Calculations on single Ag atom on unsupported graphene with a six-carbon pore, one hexagon in size, whose 6 pore-edge atoms are substituted by N with r²SCAN+rVV10 (remark: not checked against measurements; the atom falls into the opening, which then holds it; leaving the opening costs more) yield a through-sheet diffusion barrier from where the atom lands of 0.00 eV.
Calculations on SiH$_3$I on Si-terminated CoSi$_2$(111) with rev-vdW-DF2 (remark: this method missed its lab check) yield a surface binding energy of the adsorbate, E$_b$ (negative if bound) of -0.39 eV and a formation energy referenced to gas-phase SiH$_4$, HI and H$_2$ of -1.04 eV.
With r²SCAN+rVV10, we obtain for a short-circuited Mo(110)/Hf$_{0.5}$Zr$_{0.5}$O$_2$(001)/Mo(110) capacitor with a polar Pca2_1 film (film: ordered alloy of 8 cation planes, electrodes: bcc Mo strained to the film, interfaces: abrupt, single domain, P reference: cubic fluorite, added F at top interface: 1/2 per outermost cation, P direction: toward top interface) (remark: not checked against measurements) a P$_⊥$(mid-film)/P$_⊥$(bulk) of 104 %.
With r²SCAN+rVV10, we obtain for the reaction Ti(NMe2)4 → Ti(NMe2)3* + NMe2* (Ti(NMe2)4 = tetrakis(dimethylamido)titanium) at a full inhibitor layer of butanethiol (bound by BuSH → C4H9S* + ½ H2; 5.7 per nm²), less one molecule per cell, on clean Ru(0001) surface (1.57 nm² periodic slab model) (remark: not checked against measurements; from a constrained structure, not a true saddle) a transition-state energy relative to the separated reactants of 4.51 eV, a ΔE‡ (from the adsorbed state) of 5.14 eV and a shift of the transition-state energy by the inhibitor, inhibited less uninhibited surface, each at its best site of 7.50 eV.